Computed values

1. hydroxylated monoclinic HfO2(001) surface (7.6 bridging OH/nm²), surface Hf atom (bonded to 6 O; 1.5 Å below the adsorbate-free surface's top heavy atom) beside the adsorbed product of the step O-H* + (O)2HfCl2* → (O)3HfCl* + HCl (earlier: HfCl4 binds at O-H and loses Cl as HCl, then the grafted group loses Cl as HCl to another O-H), adsorbed at an areal density of 0.95/nm²: HSE06 ΔSCF on r²SCAN+rVV10 geometries (remark: its lab check passed, but had no case like this; its calibration, in a metal, may not carry over; the product may have lower forms; less sure for a transition metal in a compound) Hf 4f7/2 binding energy (referenced to the vacuum level of the adsorbate-free surface, calibrated to one measured line) 21.14 eV